hydroxylated α-cristobalite SiO2(101) (single silanols, 4.9 OH/nm²), band of the skeletal bend at CH bonded to two C and Ru (mixed with the antisymmetric Ru-C stretch of CH bonded to two C and Ru; the lower in wavenumber of 2 such; one mode per cell) at the reacting site before the step O-Ru(EtCp)* + N2H4 → O-Ru(NHNH2)* + EtCpH (earlier: Ru(EtCp)(dmpd) binds at O-H and loses dmpd as Hdmpd; dmpd = 2,4-dimethylpentadienyl), 1.6 nm² cell by rev-vdW-DF2 (remark: such values missed their lab check in r2SCAN+rVV10) => ω_harm 556 cm⁻¹
cubic Sc2O3 (Ia-3), interstitial Zn, in the lowest form on its migration path by GGA-PBEsol (remark: not checked against measurements) => P_min (q = +2, EF at VBM), lowest principal value of the elastic dipole tensor Pij (P > 0 for expansion) 7.3 eV, intermediate principal value of the elastic dipole tensor (positive = expansive) for charge state +2, Fermi level at the VBM 7.3 eV, highest elastic dipole principal value for the defect with charge +2, Fermi level at the top of the valence band (expansion positive) 9.4 eV
wurtzite GaN (P6_3mc), fluorine-iron pair (F_{i}–Fe_{Ga}), net spin 4 μB at charge 0 and 5 μB at charge -1 by DD-r²SCAN (remark: the same atoms are lower as another defect) => configuration coordinate displacement ΔQ for the 0/-1 transition 1.22 amu^½ Å, maximum atomic displacement between charge states 0 and -1 0.13 Å
monoclinic ZrO2 (P21/c), Cr on Zr's site, charge 0, spin 1, about C1 symmetry, nucleus: Zr with 7 O at 2.04 to 2.28 Å, 3.1 Å from the atom with the most spin by DD-PBE0 on HSE06 geometries => spin-up minus spin-down electron count in the atom's Voronoi cell 0.005 electrons
SiH4 adsorbed on Ru(0001) precovered with 11.8 F per nm², 1.02 nm² cell by r²SCAN+rVV10//rev-vdW-DF2 (remark: the same calculation in rev-vdW-DF2 missed its lab check on clean surfaces) => adsorption energy (negative values indicate binding) -1.23 eV
amorphous In2O3, O atom (bonded to 4 In; 3.00 Å from the defect) at interstitial H (charge +1; as a hydroxyl; nearest metals In at 2.4 Å, In at 2.7 Å, In at 2.8 Å, In at 2.9 Å and In at 3.7 Å) by r²SCAN (remark: such values missed their lab check; a learned potential made the glass) => nuclear quadrupole coupling constant C_Q of ¹⁷O 2.47 MHz, ηQ 0.39
reaction Rh(C2H4)2(Cp)* → Rh(C2H4)(Cp)* + C2H4* on Rh(100) by r²SCAN+rVV10//rev-vdW-DF2 (remark: this method puts whole depositions too far uphill; an adsorbate's ring lies on the surface, and has nearly left its metal; a bond is so stretched that an adsorbate may be little more than its pieces; a pose with a barely broken bond is lower) => reaction energy with each species adsorbed separately -1.02 eV
a-Si3N4 with 4.3 F/nm² and 4.3 NH/nm², W atom (bonded to 6 F, and to N of the surface) of intact adsorbed WF6, coverage 0.86 per nm² by r²SCAN ΔSCF on r²SCAN+rVV10 geometries (remark: its lab check passed, but had no case like this; one small patch, and a learned potential made the glass; the surface is metastable, as it has a lower form; its calibration, in a metal, may not carry over; at best metastable, as a reacted form is lower; less sure, as electrons probably drifted into a level that the hole pulls down; functionals disagree widely; less sure for a transition metal in a compound) => EB(W 4f7/2) (adsorbate-free surface E_vac = 0, calibrated to one experimental line) 42.76 eV
hydrogen interstitial (H_i) in amorphous In-W oxide with In:W = 5:1, 165-atom sample no. 1 by r²SCAN (remark: a learned potential made the glass; not checked against measurements) => ⟨E⟩ over all O sites minus E of the most stable configuration found, charge state +1 0.91 eV, site-to-site energy standard deviation over all O sites, charge +1 0.40 eV
the gas-phase protolysis InCp + HCl → InCl + CpH by transition-state theory with Eckart tunneling on PBE0-D3(BJ)//ωB97X-D3(BJ) (remark: the same calculation in ωB97M-V missed its lab check on rates) => log10 of the high-pressure-limit rate constant (cm³ molecule⁻¹ s⁻¹) at 100 °C -15.9, log10 of the high-pressure-limit rate constant (cm³ molecule⁻¹ s⁻¹) at 200 °C -15.2, log10 of the high-pressure-limit rate constant (cm³ molecule⁻¹ s⁻¹) at 300 °C -14.8, log10 of the high-pressure-limit rate constant (cm³ molecule⁻¹ s⁻¹) at 400 °C -14.4
amorphous oxide of In and Ga in the atomic ratio 1:1, Ga atom (bonded to 4 O; 2.92 Å from the defect) at interstitial H (charge -1; as a hydroxyl; nearest metals Ga at 2.6 Å, In at 2.7 Å, In at 2.9 Å, In at 2.9 Å and Ga at 2.9 Å) by r²SCAN (remark: not checked against measurements; a learned potential made the glass; metals trap two of the electrons, and in HSE06 such forms are almost never as stable as charge +1; without the cell's charged background, about 0.2 eV higher per unit of positive charge; with the core hole its sign may differ) => initial-state ΔBE(Ga 1s) vs. the Ga mean in the defect-free film 0.16 eV, initial-state Ga 1s core-level shift (CLS) from the same atom's binding energy in the pristine structure 0.20 eV
interstitial H atom near the interface of a HfSiO4 layer on Si(001), 0.2 Å into the amorphous HfSiO4 from interface 2, the lower (001) face of Si against HfSiO4, bonded to 2 Si at charge +1, bonded to 1 Si at charge -1 by HSE (remark: one site in one model; this method missed its lab check) => thermodynamic charge-state transition energy (+1/0) from the top of the silicon valence band 0.47 eV, Ec − E(+1/0), Si 0.65 eV, (+1/0) charge transition level above the a-HfSiO4 VBM 3.81 eV, thermodynamic transition level (+1/0), energy below the conduction band minimum of amorphous HfSiO4 2.09 eV, thermodynamic charge-state transition energy (0/-1) from the top of the silicon valence band 0.71 eV, Ec − E(0/-1), Si 0.42 eV
Re (P6_3/mmc), fluorine hopping between interstitial positions by r²SCAN (remark: not checked against measurements; reaching this path from the most stable site may cost more) => Em along [001] (no ZPE) 0.95 eV, ZPE-corrected diffusion barrier along [001] 0.93 eV
am-HfO2 with a surface F concentration of 6.7 at./nm², surface Hf atom (bonded to 7 O, and to F of the adsorbate; 4.5 Å below the adsorbate-free surface's top heavy atom) beside reacted F2 (split into 2 × F (on Hf)), coverage 0.84 per nm² by r²SCAN ΔSCF on r²SCAN+rVV10 geometries (remark: its lab check passed, but had no case like this; one small patch, and a learned potential made the glass; the surface is metastable, as it has a lower form; its calibration, in a metal, may not carry over; other products may be lower; less sure for a transition metal in a compound) => EB(Hf 4f7/2) (adsorbate-free surface E_vac = 0, calibrated to one experimental line) 22.07 eV
outward diffusion of H at the Mo(100) surface, 1.3 H atoms/nm², from its most stable site 2.15 to 4.3 Å deep to that up to 2.15 Å deep, no tunneling by rev-vdW-DF2 + harmonic transition-state theory (remark: this method missed its lab check) => log10 of the rate coefficient in 1/s at 200 °C 9.4, log10 of the rate coefficient in 1/s at 300 °C 10.1, log10 of the rate coefficient in 1/s at 400 °C 10.6
ferroelectric orthorhombic (Pca2_1) ZrO2(001) sandwiched between RhAl(110) electrodes under short-circuit conditions, 8 cation planes thick, CsCl-type RhAl strained to fit the film, abrupt single-domain model, polarization counted from cubic fluorite, polarized from bottom to top, with one O moved from the film's outermost layer into the electrode at the bottom interface, one per 80 Å², neutral cell by r²SCAN+rVV10 (remark: this method missed its lab check; the moved atom left the layer that it was put in) => ΔE for O transfer (film → electrode) 1.39 eV